Task: estimate the HSE06 result for LuSc2F9 (space group R-3) (remark: doubtful: it includes the strain energy of another functional's geometry).
Answer: energy of mixing ΔE_mix (reference states: LuF₃ and ScF₃, both in space group P3̄m1) 3.405 meV atom⁻¹